r2SCAN meta-GGA gives AgAl6 (R-3) a wavelength of the reflectance dip of 650 nm and a minimum reflectance of the dip of 80 %. r2SCAN meta-GGA predicts that ZrZnGa intermetallic (P-6m2) has a wavelength of the reflectance dip of 430 nm and a minimum reflectance of the dip of 43 %.